Simulation summary

r²SCAN run on ditantalum nitride (space group P-31m), vacancy-assisted Sn migration, Ta-site substitutional–vacancy pair, vacancy also on the Ta site finished: Bader charge of Sn in the lowest-energy configuration = -0.33 e, magnetic moment of Sn in the lowest-energy state = 0.0 μB, relaxation volume Ω_rel of the lowest-energy state = 2.8 Å^3, d_min(Sn-Ta) in the lowest-energy configuration = 2.68 Å, d_min(Sn-N) in the lowest-energy configuration = 2.83 Å
r²SCAN (VASP) run on germanium (space group Fd-3m), Sn replacing Ge at the coherent twin interface with (111) twin plane, q = 0 finished: Bader charge of Sn at the site nearest the fault plane = 0.3 e, d_min(Sn–Ge) at the site closest to the fault plane = 2.593 Å, Sn off-site displacement (site nearest the fault plane) = 0.01 Å, tin Bader net charge away from the fault (bulk-like site) = 0.3 e, shortest Sn–Ge bond length far from the fault = 2.591 Å, off-center displacement of Sn far from the fault = 0.00 Å
r²SCAN run on an extra Sn atom in organosilicate glass (SiCOH) with CH2 as a quarter of its bridges, charge 0, mean over cells (remark: the glass is a bond-switching model) finished: q_Bader(Sn) at the starting point of migration = 0.97 e, M_tot (initial state of migration) = 0 μB, nearest-neighbor distance of Sn in the initial state of migration = 1.78 Å, deformation energy of the glass, initial site of the hop = 4.68 eV
r²SCAN on r²SCAN+rVV10 geometries run on SiO2(101) (α-cristobalite, single SiOH: 4.9 nm⁻²), Sn atom (in C6H17N3Sn; bonded to 3 N, and to O of the surface) of the adsorbed product of the step O-Sn(NMe2)3* + H → O-Sn(NMe2)2(NMeCH2)* + H2 (earlier: Sn(NMe2)4 binds at O-H and loses NMe2 as HNMe2), surface concentration Γ = 0.61 nm⁻² (remark: the product may have lower forms; less sure, as electrons probably drifted into a level that the hole pulls down) finished: final-state Bader charge of Sn, including the core-hole charge = 2.35 e, adsorbate's uptake of Bader electrons in response to core ionisation (overstates the charge transfer) = 0.17
r²SCAN run on an extra Sn atom in amorphous W4N, relaxed from the largest voids, mean over sites (remark: a learned potential made the glass) finished: q_Bader(Sn) at the energy minimum = 0.11 e, Bader atomic volume of Sn in the relaxed resting position = 17.0 Å^3, μ(Sn) at the equilibrium site = 0.0 μB, first-neighbour distance of the Sn atom at its local energy minimum = 2.46 Å
r²SCAN run on IGZO (space group P2/m), Sn(In)–Vac(Zn), Ga and Zn ordered in rows, charge -1, on the In site with 6 O at 2.17 to 2.23 Å, atom: Sn with 6 O at 2.02 to 2.16 Å, part of the defect finished: Sn Bader charge q (ground state) = 2.48 e
r²SCAN run on rutile tin dioxide, point defect H(i), charge +1, atom: Sn with 6 O at 2.02 to 2.21 Å, 2.6 Å from the defect finished: Sn Bader charge q (ground state) = 2.56 e, shift in the QTAIM atomic charge of Sn from its value in the defect-free crystal = -0.02 e
r²SCAN (VASP) run on gallium arsenide (space group F-43m), tin on an arsenic site at an antiphase domain boundary lying on (110), after a lateral shift from the ideal structure, charge state -1 finished: Bader charge of Sn at the site nearest the fault plane = 0.1 e, d_min(Sn–Ga) at the site closest to the fault plane = 2.551 Å, Sn off-site displacement (site nearest the fault plane) = 0.02 Å, tin Bader net charge away from the fault (bulk-like site) = -0.1 e, shortest Sn–Ga bond length far from the fault = 2.529 Å, off-center displacement of Sn far from the fault = 0.00 Å
r²SCAN+rVV10 run on one Sn atom on free-standing monolayer 1H-MoSe2 with one Se vacancy in the upper face, where it lands from above finished: q_Bader(Sn) = 0.39 e, Sn magnetic moment (Hirshfeld) = 0.23 μB, total magnetic moment = 2 μB, nearest-neighbour Sn–Mo distance = 2.97 Å
r²SCAN (VASP) run on gallium phosphide (space group F-43m), tin on a gallium site at an antiphase domain boundary lying on (110), after a lateral shift from the ideal structure, charge state +1 finished: Bader charge of Sn at the site nearest the fault plane = 0.7 e, d_min(Sn–P) at the site closest to the fault plane = 2.493 Å, Sn off-site displacement (site nearest the fault plane) = 0.03 Å, tin Bader net charge away from the fault (bulk-like site) = 1.0 e, shortest Sn–P bond length far from the fault = 2.492 Å, off-center displacement of Sn far from the fault = 0.01 Å